HgZn2Te3 (Cc), samarium dopant on a mercury site | r2SCAN+rVV10 with HSE06 band edges (remark: further charges may be stable; 4f levels left out) | transition level (−1/+1) above Ev: 1.38 eV | transition level (−1/+1) below Ec: 0.06 eV
indium(III) bromide (InBr3) (R-3), zinc dopant on an indium site | DFT-HSE06 (remark: further charges may be stable) | transition level (−1/+1) above Ev: 0.97 eV | transition level (−1/+1) below Ec: 2.84 eV
low-temperature Ag7PS6 argyrodite, silver vacancy defect, 12b site (0.02, 0.35, 0.32) | r2SCAN with HSE06 band edges | acceptor ionization energy (−1/0): 0.12 eV | acceptor level (−1/0) below Ec: 1.85 eV
AgAl3As2Te2 (P-4m2), F on Te's site | r2SCAN+rVV10 with HSE06 band edges | transition level (−1/+1) above Ev: 0.48 eV | transition level (−1/+1) below Ec: 1.06 eV
α-quartz silica, carbon dopant on an oxygen site next to an arsenic dopant on a silicon site | DFT-HSE06 (remark: As_Si–C_O(+1) can rearrange into a lower defect; As_Si–C_O can rearrange into a lower defect; the host may rearrange around As_Si–C_O(+2)) | double donor level (+1/+2) above Ev: 0.99 eV | double donor level (+1/+2) below Ec: 6.80 eV
strontium hexafluorozirconate (SrZrF6) (Cmme), aluminum dopant on a zirconium site | DFT-HSE06 | acceptor ionization energy (−1/0): 1.88 eV | acceptor level (−1/0) below Ec: 6.84 eV
γ-magnesium orthogermanate, fluorine dopant on an oxygen site | r2SCAN with HSE06 band edges | donor level (0/+1) above Ev: 4.00 eV | donor ionization energy (0/+1): 1.22 eV | acceptor ionization energy (−1/0): 4.65 eV | acceptor level (−1/0) below Ec: 0.58 eV
monoclinic ZrO2 (P21/c), Ge on Zr's site next to a vacancy of Zr | DFT-HSE06 (remark: the host may rearrange around Ge_Zr–v_Zr(-2); Ge_Zr–v_Zr(-4) may not be converged) | transition level (−4/−2) above Ev: 2.20 eV | transition level (−4/−2) below Ec: 3.01 eV
Zn3BeS4 (I-42m), zinc-on-sulfur antisite | DD-RSH-CAM | double donor level (+1/+2) above Ev: 2.46 eV | double donor level (+1/+2) below Ec: 2.22 eV | donor level (0/+1) above Ev: 2.79 eV | donor ionization energy (0/+1): 1.89 eV | acceptor ionization energy (−1/0): 3.43 eV | acceptor level (−1/0) below Ec: 1.25 eV
monoclinic hafnium oxide (P2_1/c), interstitial lithium next to a calcium dopant on a hafnium site | DFT-HSE06 (remark: the host may rearrange around Ca_Hf–Li_i(+1)) | transition level (−1/+1) above Ev: 0.91 eV | transition level (−1/+1) below Ec: 4.78 eV
Er2HfS5 (Pnma), hafnium vacancy defect | r2SCAN with HSE06 band edges (remark: further charges may be stable; 4f levels left out) | double donor level (+1/+2) above Ev: 0.68 eV | double donor level (+1/+2) below Ec: 1.39 eV | donor level (0/+1) above Ev: 0.69 eV | donor ionization energy (0/+1): 1.39 eV | transition level (−2/0) above Ev: 1.14 eV | transition level (−2/0) below Ec: 0.94 eV
open-framework silicon (Si24), interstitial copper | r2SCAN with HSE06 band edges | donor level (0/+1) above Ev: 1.00 eV | donor ionization energy (0/+1): 0.03 eV; vs expt.: Si (Fd-3m): defect level below the conduction band = 0.15 eV (for Cu, donor, interstitial Cu)
zirconium triselenide (ZrSe3) (P2_1/m), fluorine dopant on a selenium site, on the 2e position, fractional coordinates 0.74, 0.25, 0.45 | r2SCAN+rVV10 with HSE06 band edges (remark: further charges may be stable) | donor level (0/+1) above Ev: 1.00 eV | donor ionization energy (0/+1): 0.04 eV
YSnF7 (P21/c), Mg on Y's site | r2SCAN with HSE06 band edges (remark: further charges may be stable) | acceptor ionization energy (−1/0): 3.40 eV | acceptor level (−1/0) below Ec: 4.27 eV
Ba3Bi2(PO4)4 (C2/c), potassium dopant on a barium site, site (0.22, 0.06, 0.77), multiplicity 8, Wyckoff letter f | r2SCAN with HSE06 band edges (remark: further charges may be stable) | acceptor ionization energy (−1/0): 1.53 eV | acceptor level (−1/0) below Ec: 4.00 eV
BaSrO2 (R-3m), Ba vacancy | r2SCAN with HSE06 band edges | double acceptor level (−2/−1) above Ev: 0.97 eV | double acceptor level (−2/−1) below Ec: 3.03 eV
Ta2Ni3S8 (Pbam), nitrogen dopant on a sulfur site, Wyckoff position 4g (0.01, 0.85, 0) | r2SCAN with HSE06 band edges | transition level (−1/+1) above Ev: 0.40 eV | transition level (−1/+1) below Ec: 0.68 eV
diamond-cubic germanium, carbon–vacancy pair | DFT-HSE06 | acceptor ionization energy (−1/0): 0.19 eV | acceptor level (−1/0) below Ec: 0.56 eV | double acceptor level (−2/−1) above Ev: 0.41 eV | double acceptor level (−2/−1) below Ec: 0.34 eV | triple acceptor level (−3/−2) above Ev: 0.61 eV | triple acceptor level (−3/−2) below Ec: 0.14 eV
barite-type strontium sulfate, oxygen vacancy defect, 8d site (0.08, 0.02, 0.81) | DD-RSH-CAM (remark: further charges may be stable) | double donor level (+1/+2) above Ev: 4.23 eV | double donor level (+1/+2) below Ec: 6.44 eV | donor level (0/+1) above Ev: 4.34 eV | donor ionization energy (0/+1): 6.33 eV
CsNa8B21O36 (I-4), cesium vacancy defect | DFT-HSE06 (remark: further charges may be stable) | acceptor ionization energy (−1/0): 0.87 eV | acceptor level (−1/0) below Ec: 5.68 eV
Ag3Cu3P2S8 (P1), native sulfur interstitial | DD-RSH-CAM | donor level (0/+1) above Ev: 0.73 eV | donor ionization energy (0/+1): 2.05 eV | acceptor ionization energy (−1/0): 2.46 eV | acceptor level (−1/0) below Ec: 0.32 eV | double acceptor level (−2/−1) above Ev: 2.46 eV | double acceptor level (−2/−1) below Ec: 0.32 eV
Cu2MgSnS4 (I-42m), Sn on Mg's site | r2SCAN with HSE06 band edges (remark: further charges may be stable) | double donor level (+1/+2) above Ev: 0.57 eV | double donor level (+1/+2) below Ec: 0.91 eV | donor level (0/+1) above Ev: 0.84 eV | donor ionization energy (0/+1): 0.64 eV
CaAgScS3 (P21/m), N on S's site, site 2e at 0.57 0.25 0.37 | DD-RSH-CAM | acceptor ionization energy (−1/0): 0.02 eV | acceptor level (−1/0) below Ec: 1.97 eV
Mg6Se5S (C2/m), magnesium vacancy defect, 8j site at (0.24, 0.34, 0.75) | r2SCAN with HSE06 band edges | transition level (−1/+2) above Ev: 0.46 eV | transition level (−1/+2) below Ec: 2.31 eV | double acceptor level (−2/−1) above Ev: 0.65 eV | double acceptor level (−2/−1) below Ec: 2.12 eV
TiSnO3 (P2_1/m), nitrogen dopant on an oxygen site, on the 2e position, fractional coordinates 0.31, 0.25, 0.39 | DFT-HSE06 | triple donor level (+2/+3) above Ev: 0.16 eV | triple donor level (+2/+3) below Ec: 2.92 eV | double donor level (+1/+2) above Ev: 0.27 eV | double donor level (+1/+2) below Ec: 2.81 eV | transition level (−1/+1) above Ev: 0.84 eV | transition level (−1/+1) below Ec: 2.24 eV
orpiment (As2S3) (P21/c), As vacancy, site 4e at 0.38 0.18 0.01 | DFT-HSE06 | donor level (0/+1) above Ev: 1.15 eV | donor ionization energy (0/+1): 1.57 eV | acceptor ionization energy (−1/0): 1.43 eV | acceptor level (−1/0) below Ec: 1.29 eV | transition level (−3/−1) above Ev: 2.34 eV | transition level (−3/−1) below Ec: 0.38 eV
MgHg2Se3 (Imm2), interstitial Hg | DFT-HSE06 (remark: further charges may be stable) | double donor level (+1/+2) above Ev: 0.95 eV | double donor level (+1/+2) below Ec: 0.02 eV | donor level (0/+1) above Ev: 0.97 eV | donor ionization energy (0/+1): 0.00 eV
indium nitrate (In(NO3)3) (Cc), magnesium dopant on an indium site | DD-RSH-CAM (remark: further charges may be stable) | acceptor ionization energy (−1/0): 2.69 eV | acceptor level (−1/0) below Ec: 6.43 eV
wurtzite AlN (P63mc), As on N's site | DD-RSH-CAM (remark: further charges may be stable) | acceptor ionization energy (−1/0): 6.39 eV | acceptor level (−1/0) below Ec: 0.08 eV
Sr3Al2P4 (C2/c), P vacancy, site 8f at 0.16 0.08 0.58 | r2SCAN with HSE06 band edges | acceptor ionization energy (−1/0): 1.76 eV | acceptor level (−1/0) below Ec: 0.22 eV
CuInHfS4 (Imma), cobalt dopant on a hafnium site | DFT-HSE06 | acceptor ionization energy (−1/0): 0.02 eV | acceptor level (−1/0) below Ec: 1.28 eV | double acceptor level (−2/−1) above Ev: 0.46 eV | double acceptor level (−2/−1) below Ec: 0.84 eV
ordered Mg0.5Zn0.5Se (P-4m2), native magnesium interstitial | DFT-HSE06 (remark: further charges may be stable) | transition level (0/+2) above Ev: 2.34 eV | transition level (0/+2) below Ec: 0.60 eV